DFT results

formula & symmetry & case & theory & remark & S at carrier concentration 1e+18 cm⁻³ and T = 900 K [μV/K] & S at carrier concentration 1e+19 cm⁻³ and T = 900 K [μV/K] & S at carrier concentration 1e+20 cm⁻³ and T = 900 K [μV/K] & S at carrier concentration 1e+21 cm⁻³ and T = 900 K [μV/K] \\
\hline
Mg$_2$InVN$_4$ & Pmn2$_1$ & electron carriers & r2SCAN + SOC & - & -836 & -637 & -439 & -239 \\
ScAlF$_6$ & Fm-3m & electron carriers & r2SCAN + SOC & The electrons are so heavy that they may hop rather than move in bands, which the calculation assumes & -925 & -726 & -528 & -328 \\
RbPaF6 & Cmme & electrons & HSE06 + SOC & The electrons are so heavy that they may hop rather than move in bands, which the calculation assumes & -804 & -606 & -407 & -202 \\
AgCuIn2Se4 & I-42m & holes & r2SCAN + SOC & The undoped crystal's own electrons and holes change the coefficient by 10 μV/K or more up to 10¹⁹ per cm³ at 300 K, up to 10²⁰ at 600 K and up to 10²⁰ at 900 K, and the second set's often at heavier doping and lower temperature too. Those values, of which some even have their sign reversed, hang on the gap, and on giving electrons and holes the same relaxation time. r2SCAN usually makes a gap too narrow. HSE06 gives these bands a gap of 0.59 eV & -52 & -16 & 216 & 152 \\
SnC$_2$O$_4$ & C2/c & electron carriers & HSE06 + SOC & - & -820 & -621 & -423 & -224 \\
PtGe$_2$Te$_2$Se$_2$ & C2/m & electron carriers & HSE06 + SOC & - & -77 & -254 & -239 & -111 \\
Ba2AuSb & Fm-3m & electrons & r2SCAN + SOC & The undoped crystal's own electrons and holes change the coefficient by 10 μV/K or more up to 10¹⁹ per cm³ at 900 K, and the second set's often at heavier doping and lower temperature too. Those values hang on the gap, and on giving electrons and holes the same relaxation time. r2SCAN usually makes a gap too narrow. HSE06 gives these bands a gap of 0.90 eV & -279 & -448 & -269 & -110 \\
Ba$_2$As$_6$O$_{11}$ & P1 & holes & r2SCAN + SOC & The holes are so heavy that they may hop rather than move in bands, which the calculation assumes & 762 & 564 & 365 & 166 \\
As2O5 & P212121 & holes & HSE06 + SOC & The holes are so heavy that they may hop rather than move in bands, which the calculation assumes & 820 & 622 & 423 & 221 \\
half-Heusler ScNiSb & - & electron carriers & r2SCAN + SOC & The undoped crystal's own electrons and holes change the coefficient by 10 μV/K or more up to 10¹⁸ per cm³ at 300 K, up to 10¹⁹ at 600 K and up to 10²⁰ at 900 K, and the second set's often at heavier doping and lower temperature too. Those values, of which some even have their sign reversed, hang on the gap, and on giving electrons and holes the same relaxation time. HSE06 gives these bands a gap of 0.35 eV & 25 & -18 & -250 & -158 \\
Ba3Mg2Sb4 & C2/m & electrons & r2SCAN + SOC & The undoped crystal's own electrons and holes change the coefficient by 10 μV/K or more up to 10²⁰ per cm³ at 300 K, up to 10²⁰ at 600 K and up to 10²⁰ at 900 K, and the second set's often at heavier doping and lower temperature too. Those values hang on the overlap, and on giving electrons and holes the same relaxation time. r2SCAN can close a real gap. HSE06 gives these bands no gap & -28 & -30 & -48 & -33 \\
ZrBeSi & P6$_3$/mmc & holes & HSE06 + SOC & - & -17 & -16 & -11 & 39 \\